Task: estimate the r²SCAN result for Ba7Au4P in Cm, No. 8.
Answer: density 6.12 g/cm³, energy above the lowest-energy combination of other phases 44 meV atom⁻¹, cohesion energy 3.37 eV/atom and total DOS at the Fermi energy 0.74 per eV per atom

Task: estimate the r2SCAN+U result for ScTiO3 in R-3, No. 148.
Answer: max. atomic moment 0.67 μB, magnetisation μ0M 0.00 T and min(E_non-FM) − EFM -1 meV per magnetic atom

Q: What does r2SCAN+U give for Y2Mo3O12 (yttrium molybdate) in C2/c, No. 15?
A: The magnetization M is 0.00 Bohr magnetons per atom.

Q: What does r²SCAN give for ilmenite-type magnesium metastannate in R-3, No. 148?
A: The atomic volume is 11.3 Å³ per atom.